Simulation summary

formula	symmetry	system	functional	remark	result
In2Ge2O7	No. 227	N_O, site 8a at 0.12 0.12 0.12	r2SCAN with HSE06 band edges	further charges may be stable	zero phonon line (electron capture at charge 0) 2.22 eV; relaxation energy (electron capture at charge 0) 1.04 eV; mean phonon energy (electron capture at charge 0) 58 meV; lower bound on the Huang Rhys factor (electron capture at charge 0) 18.0; classical barrier to nonradiative capture (electron capture at charge 0) 0.34 eV; emission peak if radiative (electron capture at charge 0) 1.18 eV
LaV3O9	No. 11	F_O, site 4f at 0.28 0.11 0.78	r2SCAN with HSE06 band edges	-	zero phonon line (hole capture at charge 0) 2.44 eV; relaxation energy (hole capture at charge 0) 0.86 eV; mean phonon energy (hole capture at charge 0) 79 meV; lower bound on the Huang Rhys factor (hole capture at charge 0) 10.9; classical barrier to nonradiative capture (hole capture at charge 0) 0.72 eV; emission peak if radiative (hole capture at charge 0) 1.58 eV
feldspar-type SrGa2Si2O8	-	F_O, site 8f at 0.14 0.46 0.39	r2SCAN with HSE06 band edges	-	zero phonon line (hole capture at charge -1) 4.19 eV; relaxation energy (hole capture at charge -1) 2.35 eV; mean phonon energy (hole capture at charge -1) 51 meV; classical barrier to nonradiative capture (hole capture at charge -1) 0.36 eV; emission peak if radiative (hole capture at charge -1) 1.84 eV; emission width at 300 K (hole capture at charge -1) 0.94 eV
LiVO2(TeO3)	No. 19	Si_V	r2SCAN with HSE06 band edges	-	zero phonon line (electron capture at charge 0) 2.43 eV; relaxation energy (electron capture at charge 0) 1.20 eV; mean phonon energy (electron capture at charge 0) 64 meV; lower bound on the Huang Rhys factor (electron capture at charge 0) 18.7; classical barrier to nonradiative capture (electron capture at charge 0) 0.32 eV; emission peak if radiative (electron capture at charge 0) 1.24 eV
CaZnSi2O6 clinopyroxene	-	V_Zn	r2SCAN with HSE06 band edges	further charges may be stable	zero phonon line (electron capture at charge -1) 4.33 eV; relaxation energy (electron capture at charge -1) 1.46 eV; mean phonon energy (electron capture at charge -1) 69 meV; lower bound on the Huang Rhys factor (electron capture at charge -1) 21.2; classical barrier to nonradiative capture (electron capture at charge -1) 1.41 eV; emission peak if radiative (electron capture at charge -1) 2.87 eV
C14H11LiO4	No. 2	V_H, site 2i at 0.03 0.44 0.92	r2SCAN+rVV10 with HSE06 band edges	-	zero phonon line (hole capture at charge -1) 4.23 eV; relaxation energy (hole capture at charge -1) 0.56 eV; mean phonon energy (hole capture at charge -1) 122 meV; classical barrier to nonradiative capture (hole capture at charge -1) 6.00 eV; emission peak if radiative (hole capture at charge -1) 3.67 eV; emission width at 300 K (hole capture at charge -1) 0.62 eV
β-Ga2O3	C2/m	Zn on Ga's site, site 4i at 0.09 0 0.29	r2SCAN with HSE06 band edges	further charges may be stable	zero phonon line (electron capture at charge 0) 2.70 eV; relaxation energy (electron capture at charge 0) 1.07 eV; mean phonon energy (electron capture at charge 0) 54 meV; lower bound on the Huang Rhys factor (electron capture at charge 0) 19.9; classical barrier to nonradiative capture (electron capture at charge 0) 0.62 eV; emission peak if radiative (electron capture at charge 0) 1.63 eV
ordered Ge0.3125Si0.6875	No. 8	N_Ge, site 2a at 0.53 0 0.61	r2SCAN with HSE06 band edges	-	zero phonon line (hole capture at charge -1) 0.72 eV; relaxation energy (hole capture at charge -1) 0.24 eV; mean phonon energy (hole capture at charge -1) 33 meV; lower bound on the Huang Rhys factor (hole capture at charge -1) 7.1; classical barrier to nonradiative capture (hole capture at charge -1) 0.24 eV; emission peak if radiative (hole capture at charge -1) 0.48 eV